First-principles data

According to r2SCANh, InGa3Sb4 in Pmm2 has a calculated band gap of 0.67 eV. In the lab, Ga0.75In0.25Sb (alloy, F-43m) shows a band gap of 0.5 eV (polycrystal, 300 K, electrical and optical).
At the HSE06 level, ordered Zn0.5Hg0.5SnO3 in R3 shows a calculated band gap of 2.08 eV.
According to PBEsol, anatase TiO2 has a K_0 of 190 GPa. When TiO2 (I41/amd) is measured, the bulk modulus is 190 GPa (anatase, 298 K, isothermal).
At the PBEsol level, WMo2Cr in F-43m shows a volume per atom of 14.4 A^3/atom.
At the HSE06 level, ZrRuCu2 in P4/mmm (remark: doubtful: it includes the strain energy of another functional's geometry) shows a formation energy of -0.26 eV atom⁻¹.
At the BEEF-vdW level, TaNbTiSi6 in P2 shows a DOS near E_F (about ±0.2 eV) of 0.257 states/eV per atom.
According to GLLB-SC, BeCdSi2P4 in I-4 has a calculated band gap of 2.34 eV.
According to HSE06, ScRhAu2 in P4/mmm (+1.5% uniaxial strain along [110]) has a DOS near E_F (about ±0.2 eV) of 0.117 states/eV per atom, an energy relative to the unstrained structure of 1.092 meV atom⁻¹ and an applied uniaxial stress (σ > 0 for tension) of 1.317 GPa.
According to LDA, AuPt2 in P-3m1 has a DOS near E_F (about ±0.2 eV) of 1.155 states/eV per atom and a mean Fermi speed of 4.267 10⁵ m/s.
At the LDA level, Li4CuNBrCl in Imm2 (-0.5% biaxial strain in the (010) plane) shows a calculated direct gap E_g,dir of 1.114 eV.
At the PBEsol level, Li2MgZnAs2 in P-4m2 shows an elastic Debye temperature θ_D of 401.3 K.
According to SevenNet-0 (machine-learned potential), TaVW2 in P2/m has a Voigt–Reuss–Hill shear modulus of 45.01 GPa, a Hill-averaged Young's modulus of 127.3 GPa, a ν_VRH of 0.414, an aggregate compressional wave velocity V_P of 4.451 km s⁻¹, a transverse elastic wave velocity in the polycrystal of 1.705 km s⁻¹ and an elastic Debye temperature θ_D of 228.1 K.